Calculated properties

With HSE06 at r2SCAN's lattice, we obtain for C on O's site next to Sc on Hf's site in HfZrO4 (space group Pc) (polar orthorhombic phase, Hf and Zr in alternate (001) planes, charge +1, at a 3-fold site of O, C1 symmetry) (remark: the structure may be metastable in r2SCAN; the ground state's spin is unsure) a bond length C-O (the shortest at the defect, 96-site cell, one k-point) of 1.424 Å.

Calculations on a C atom (in C4FeO4; bonded to O and Fe; one of 4 alike) of the adsorbed product of the step Fe(CO)5 → Fe(CO)4* + CO on hydroxylated monoclinic HfO2(-111), with 2.3 terminal OH and 2.3 bridging OH per nm² (coverage 0.76 per nm²) with r2SCAN+rVV10 (remark: the product may have lower forms) yield a bond length C-O of 1.17 Å, a bond length C-Fe of 1.76 Å and a height above the adsorbate-free surface's top heavy atom of 1.1 Å.

Calculations on a C atom (bonded to O and W; one of 5 alike) of intact adsorbed W(CO)6 on bare monoclinic ZrO2(-111) (coverage 0.75 per nm²) with r2SCAN+rVV10 yield a bond length C-O of 1.17 Å, a bond length C-W of 1.98 Å and a height above the adsorbate-free surface's top heavy atom of 1.9 Å.

With r2SCAN+rVV10, we obtain for a C atom (in C5H7O2; bonded to O and 2 C; one of 2 alike) of reacted acetylacetone (enol) (split into C5H7O2 (on Y) and H (on O)) on clean bixbyite Y2O3(111) surface (at a coverage of 0.52/nm²) (remark: other products may be lower) a bond length C-O of 1.28 Å, a shortest bond length C-C of 1.40 Å, a longest bond length C-C of 1.51 Å and a height above the adsorbate-free surface's top heavy atom of 1.5 Å.

With r2SCAN+rVV10, we obtain for a C atom (in C4O4W; bonded to O and W; one of 3 alike) of the adsorbed product of the step W(CO)5* → W(CO)4* + CO* (earlier: W(CO)6 dissociates at its bond to CO) on bare Co(0001) surface (at a coverage of 1.19/nm²) (remark: the product may have lower forms) a bond length C-O of 1.14 Å, a bond length C-W of 2.01 Å and a height above the adsorbate-free surface's top heavy atom of 4.0 Å.

Calculations on a C atom (bonded to O and Co) of intact adsorbed CoCp(CO)2 on bare GaN(10-10) (coverage 1.01 per nm²) with r2SCAN+rVV10 yield a bond length C-O of 1.17 Å, a bond length C-Co of 1.69 Å and a height above the adsorbate-free surface's top heavy atom of 2.2 Å.

With r2SCAN+rVV10, we obtain for a C atom (in CO; bonded to O, and to Al of the surface) of the adsorbed product of the step CoCp(CO)2 → Co(C5H5)(CO)* + CO* on bare Al(111) surface (at a coverage of 0.91/nm²) (remark: the product may have lower forms) a bond length C-O of 1.15 Å, a bond length C-Al (to the surface) of 2.00 Å and a height above the adsorbate-free surface's top heavy atom of 2.0 Å.

Calculations on a C atom (bonded to O and Mo; one of 5 alike) of intact adsorbed Mo(CO)6 on pristine (010) facet of β-phase Ga2O3 (at a coverage of 0.73/nm²) with r2SCAN+rVV10 (remark: the surface is metastable, as it has a lower form) yield a bond length C-O of 1.14 Å, a bond length C-Mo of 2.04 Å and a height above the adsorbate-free surface's top heavy atom of 4.4 Å.